DFT results

DFT (r2SCAN) run on triclinic Sc2Ge2O7 (P-1, No. 2) finished: magnetic moment = 0.00 μB/atom
DFT (r2SCAN) run on orthorhombic Tm2AlSi2 (112) (Immm, No. 71) finished: surface energy = 1.36 J/m2
DFT (r2SCAN) run on tetragonal MnCoGe4 (110) (I4/m, No. 87) finished: work function = 4.81 eV
DFT (r2SCAN) run on AcCu2Zn9 (I41/amd) finished: density = 8.29 g/cm³, energy above competing phases = -14 meV/atom, cohesive energy = 2.31 eV/atom, states at Fermi level = 0.22 per eV per atom
BEEF-vdW, on RPBE's structures run on Ca2Mn2C2N (C2/m), (001) surface finished: adsorption energy of H by BEEF-vdW = -0.59 eV, adsorption energy of N by BEEF-vdW = -0.83 eV, adsorption energy of H less that of N by BEEF-vdW = 0.24 eV
DFT (PBEsol) run on orthorhombic Sc2Ir3Al (Cmmm, No. 65) finished: density = 12.61 g/cm³, energy above competing phases = 25 meV/atom, states at Fermi level = 0.10 per eV per atom
G0W0@r2SCAN (with r2SCAN's spin-orbit coupling added) run on rhombohedral Sc3InS6 (R3, No. 146) finished: calculated least direct gap by G0W0 with spin-orbit coupling = 3.13 eV, calculated excess of the least direct gap over the band gap by G0W0 with spin-orbit coupling = 0.39 eV
the study of a defect (r2SCAN, against HSE06's band edges) run on tetragonal Zr3TiO8 (I-42m, No. 121), F_{i} finished: defect's formation energy in mid-gap, under the growth that favours it = 1.53 eV, interstitial's formation energy in mid-gap, from its element = -1.27 eV
r2SCAN+rVV10 run on monoclinic YIn3N4 (Cm, No. 8) finished: bulk modulus = 134 GPa
DFT (r2SCAN) run on monoclinic Sc2HfN3 (C2/m, No. 12) finished: volume = 11.4 Å³/atom
DFT (r2SCAN) run on Sr7GaTi6Ir2O24 (P1) finished: shear modulus = 89 GPa, Young's modulus = 227 GPa
DFT (r2SCAN) run on orthorhombic FeCo2B (Pnma, No. 62) finished: volume = 9.5 Å³/atom